Calculations on the aqueous cleavage of the Zr-N bond of Zr(OH)3-NH2 (a cluster model of the oxidised surface of a nitride of Zr) by acid hydrolysis with H3O⁺ (3 further explicit waters, etchant at 1 mol/L, hydrolysis) with PBE0-D3(BJ)/SMD//B3LYP-D4 (remark: this method missed its lab check; includes the metal's uptake of water; the metal may hold too few waters) yield a reactant-complex free energy at 25 °C, referenced to the free reactants of -109.4 kJ mol⁻¹, a transition-state Gibbs energy with respect to the separated reactants (Zr–N scission, 25 °C) of -60.3 kJ mol⁻¹ and a product-complex free energy at 25 °C, referenced to the free reactants of -105.1 kJ mol⁻¹.

Calculations on water-induced Ga–P bond scission in aqueous Ga(OH)2(H2O)-PH2 (a molecular model of GaP) (1 further explicit water, in pure water, hydrolysis) with ωB97M-V/SMD//B3LYP-D4 (remark: this method missed its lab check; includes the metal's uptake of water; the metal may hold too few waters) yield a reactant-complex free energy at 25 °C, referenced to the free reactants of 2.4 kJ mol⁻¹, a Gibbs energy of the first transition state relative to the separated reactants (3 H transfers, 25 °C) of 75.2 kJ/mol, a G(intermediate) − G(separated reactants) at 25 °C (bond intact, no new metal-bound group other than water) of 21.2 kJ mol⁻¹, a Gibbs energy of the second transition state relative to the separated reactants (Ga-O forms and Ga-P breaks, 25 °C) of 51.3 kJ/mol and a product-complex free energy at 25 °C, referenced to the free reactants of 4.4 kJ mol⁻¹.